First-principles data

Crystal  Space group  Case  Method  Remark  Semi-local DFT ionization potential (IP) [eV]  Electron affinity χ from a semilocal functional [eV]
Ba2Sr4Cd3Mo3O18  P-3  (0001) surface, against: GaAs  r2SCAN+rVV10  -  5.24  2.48
monoclinic Cd2SbBr2 (0 1 1)  P2_1/c, No. 14  against: TiO2  r2SCAN+rVV10  -  5.11  3.97
monoclinic Pt2Br3F5 (1 0 0)  P2_1, No. 4  atoms: as cut  r2SCAN+rVV10  -  8.24  6.95
monoclinic CrNb4V2SiO20 (0 1 0)  P2, No. 3  -  r2SCAN+rVV10  -  8.86  7.23
orthorhombic Ac2GaN3 (1 0 0)  Cmc2_1, No. 36  atoms: as cut  r2SCAN+rVV10  -  2.29  1.64
triclinic GeSbO3(AsO4)  P-1, No. 2  (-1 1 2) surface plane  r2SCAN+rVV10  -  9.01  5.89
cubic K2Pb2O3 (3 0 1)  I2_13, No. 199  against: GaAs  r2SCAN+rVV10  from the mean of two faces 0.3 eV apart; about 1.0 eV more on a face of like energy  3.14  1.26
monoclinic LiBiTiO4 (1 0 0)  P2_1/c, No. 14  against: CdTe  r2SCAN+rVV10  -  4.77  2.14
M-type GdTaO4 (1 1 0)  C2/c, No. 15  against: SiC  r²SCAN  -  5.54  0.97
TlGaO2(OH)F·H2O  Cmc21  (010) surface  r2SCAN+rVV10  the crystal distorts in a learned potential  4.81  3.49
tetragonal BaSrZnGaPO3 (0 0 1)  P4/nmm, No. 129  -  r2SCAN+rVV10  -  1.99  0.74
monoclinic LiInSeS (0 0 1)  C2/m, No. 12  -  r2SCAN+rVV10  -  6.55  4.50
InSbO3  R-3  (0001) surface  r2SCAN+rVV10  -  5.73  2.42
GaOF  P-3  (0001) surface  r2SCAN+rVV10  -  9.53  5.25
CuNbF8  P-1  (001) surface  r2SCAN+rVV10  -  10.33  8.37
monoclinic In3O2(OH)4F (0 0 1)  P2_1, No. 4  -  r2SCAN+rVV10  -  7.82  5.80
wolframite-type ScTaO4 (0 1 0)  P2/c, No. 13  against: SiC  r²SCAN  -  7.37  2.70
Tl3CaHgTa3O14  R-3m  (11-20) surface  r2SCAN+rVV10  from the mean of two faces 0.5 eV apart; a learned potential puts a cut that couldn't be used 0.10 J/m² lower  7.31  6.27
Rb3HTe  Pm-3m  (110) surface  r2SCAN+rVV10  -  2.49  -0.70
cubic Y3ScO6 (1 1 1)  Ia-3, No. 206  -  r²SCAN  -  6.18  1.85
trigonal MnHfMoO7 (0001)  P-3, No. 147  -  r2SCAN+U+rVV10  -  9.30  6.77
monoclinic In7Ga5S18 (1 0 0)  Cm, No. 8  -  r2SCAN+rVV10  -  6.92  4.78
monoclinic Ag2Nb3O7F3 (1 0 0)  P2_1, No. 4  -  r²SCAN  -  8.57  6.05
BaSe2  P63/mmc  (11-20) surface, atoms: as cut  r2SCAN+rVV10  -  4.39  2.62
monoclinic Ga3O4F (0 0 1)  C2/m, No. 12  -  r2SCAN+rVV10  -  10.27  7.33
Cs2GeSi  C2/c  (100) surface  r2SCAN+rVV10  -  2.23  0.49
tetragonal K3SrTeBr3 (0 0 1)  P4/mmm, No. 123  -  r2SCAN+rVV10  from the mean of two faces 0.3 eV apart  3.74  0.96
Hg(UO2)2(SeO4)3  P-1  (001) surface  r2SCAN+rVV10  from the mean of two faces 0.6 eV apart  8.07  5.90
monoclinic BiScO4 (1 1 -1)  P2/c, No. 13  -  r2SCAN+rVV10  a learned potential puts a cut that couldn't be used 0.09 J/m² lower  7.74  6.02
Hg3ZnF4  P21/c  (311) surface  r2SCAN+rVV10  about 0.3 eV less on a face of like energy  6.18  4.80
monoclinic CuHfF7 (0 0 1)  P2_1, No. 4  -  r2SCAN+rVV10  -  11.32  9.50
NaGeSiN3  Cc  (110) surface  r2SCAN+rVV10  -  4.82  0.84